Calculated properties

According to r²SCAN on HSE06 geometries, a Mo-on-Hf substitution in monoclinic hafnium(IV) oxide (P21/c, no. 14) (charge -1, spin 3/2, about C1 symmetry, nucleus: O with 2 Hf at 2.02 to 2.10 Å and 1 Mo at 2.11 Å, 2.11 Å from the atom with the most spin) (remark: in a test radical the isotropic part was over 25% off the all-electron value) has an isotropic ¹⁷O hyperfine coupling a of -0.65 MHz and an axial ¹⁷O hyperfine coupling b (A∥ = a + 2b) of 1.18 MHz.
According to r²SCAN on HSE06 geometries, an Ag-on-Si substitution in α-quartz silicon(IV) oxide (P3221, no. 154) (charge 0, spin 1/2, about C2 symmetry, nucleus: O with 2 Si at 1.61 Å, 2.57 Å from the atom with the most spin, mean of 2 alike) (remark: HSE06, which gave the structure, may spread the hole too far; in a test radical the isotropic part was over 25% off the all-electron value) has an isotropic ¹⁷O hyperfine coupling a of -8.86 MHz and an axial ¹⁷O hyperfine coupling b (A∥ = a + 2b) of -3.71 MHz.
According to DD-PBE0 on HSE06 geometries, an Al vacancy paired with a C-on-Al substitution in alpha-aluminum(III) oxide (R-3c, no. 167) (charge +1, spin 3/2, about C1 symmetry, nucleus: O with 4 Al at 1.87 to 2.01 Å, 6.79 Å from the atom with the most spin) (remark: a state with opposed spins is lower; the ground state is unsure) has an isotropic ¹⁷O hyperfine coupling a of -9.53 MHz, an axial ¹⁷O hyperfine coupling b (A∥ = a + 2b) of -7.02 MHz, a quadrupole coupling eQVzz/h of ¹⁷O of 3.12 MHz and a net spin on the atom (in its Voronoi cell) of 0.117 electrons.
According to r²SCAN on HSE06 geometries, a Zn vacancy in B4 zinc monoxide (charge 0, spin 1, about Cs symmetry, nucleus: O with 4 Zn at 1.95 to 1.99 Å, 3.02 Å from the atom with the most spin, mean of 2 alike) (remark: in a test radical the isotropic part was over 25% off the all-electron value) has an isotropic ¹⁷O hyperfine coupling a of -2.44 MHz and an axial ¹⁷O hyperfine coupling b (A∥ = a + 2b) of -3.82 MHz.